Compound & Space group & Case & Functional & Remark & Result \\
\hline
C6H10CoO6 & C2/c, #15 & - & r²SCAN+U+rVV10 & - & effective mass of electrons at an angle of 18° to the normal of the (100) plane 7.1 mₑ; electron effective mass in a direction tilted 18 degrees from the c axis 28 mₑ; effective electron mass in the b direction 30 mₑ \\
Zr2MnIr3Si4 & P-4m2, #115 & - & DFT (r2SCAN) & - & Fermi-level density of states g(EF) in the presence of SOC 0.37 per eV per atom; atomization energy per atom with SOC 6.11 eV per atom \\
HfAs2O7 (hafnium pyroarsenate) & C2/c, #15 & - & DFT (r2SCAN) & - & Hf 5d PDOS per atom integrated over occupied states 1.7; centroid of the occupied Hf 5d PDOS (E_VBM = 0) -3.20 eV; As 4s PDOS per atom integrated over occupied states 0.5; centroid of the occupied As 4s PDOS (E_VBM = 0) -8.52 eV; As 4p PDOS per atom integrated over occupied states 1.2; centroid of the occupied As 4p PDOS (E_VBM = 0) -4.64 eV \\
Cr3PtB3 & Cmcm, #63 & - & DFT (r2SCAN) & - & mean Bader atomic volume of chromium 9.6 Å³; mean Bader atomic volume of platinum 17.6 Å³; mean Bader atomic volume of boron 8.5 Å³ \\
HfZrCo2Sb2 & Pm, #6 & - & DFT (r2SCAN) & - & C44 76.5 GPa; C55 76.4 GPa; C66 110 GPa; C15 -0.1 GPa; C25 0.0 GPa; C35 0.0 GPa \\
Y2OSe2 & Pnma, #62 & - & DFT (r2SCAN) & - & C44 25.7 GPa; C55 32.4 GPa; C66 24.3 GPa \\
CsSmHgTe3 & Cmcm, #63 & - & hybrid DFT (HSE06) & 4f levels left out & calculated smallest valence-to-conduction band separation at the same k-point 1.71 eV; calculated energy gap including spin-orbit interaction 1.48 eV; calculated min. direct gap (incl. SOC) 1.48 eV \\
La2YSn7 & Cmmm, #65 & - & DFT (r2SCAN) & - & CIELAB lightness L* 81; redness (a*) 2; b* -2; colour coordinate C* (CIELAB) 2 \\
Rb2KTbF6 & P2_1/c, #14 & - & DFT (r2SCAN) & 4f levels left out & energy above the convex hull 15 meV per atom; mass per unit volume 4.03 g/cm^3 \\
RaMg2Se3 & Immm & - & r²SCAN+SOC & - & spin-orbit-induced spin splitting in the valence band 0.00 meV; spin-splitting coefficient αVB 0.00 eV Å; conduction-electron spin splitting 0.00 meV; coefficient α of the linear-in-k spin splitting in the conduction band 0.00 eV Å \\
Y4Rh2IrGa & P4/mmm, #123 & - & DFT (r2SCAN) & - & Fermi-level density of states g(EF) in the presence of SOC 0.57 per eV per atom \\
HfNbCu2Sn4 & P4mm, #99 & - & DFT (r2SCAN) & - & average QTAIM charge of Hf 1.39 e; average QTAIM charge of Nb 0.81 e; average QTAIM charge of Cu -0.29 e; average QTAIM charge of Sn -0.40 e \\
NbNi5Zn4 & P4/mmm, #123 & - & DFT (r2SCAN) & - & electronic density of states at the Fermi level N(EF) 0.43 per eV per atom \\
filled skutterudite GdFe4P12 & - & Mössbauer hyperfine parameters of 155Gd & DFT (r2SCAN) & - & isomer shift δ at the Gd site referred to a source embedded in SmPd3 0.67 mm/s; nuclear quadrupole coupling constant of gadolinium 0.00 mm/s \\
AgScCr2O8·2H2O & P-1, #2 & - & DFT (r2SCAN) & - & conduction-band effective mass 4.40 mₑ \\
V3As2 & P4/m, #83 & - & DFT (r2SCAN) & - & ωp 1.58 eV; root-mean-square Fermi velocity 1.80 ×10⁵ m/s; ρλ 39.3 ×10⁻¹⁶ Ω m²; plasma frequency along the direction where it is lowest 1.40 eV; maximum Drude plasma frequency 1.88 eV; product of resistivity and electron mean free path along the most favourable axis 29.4 ×10⁻¹⁶ Ω m² \\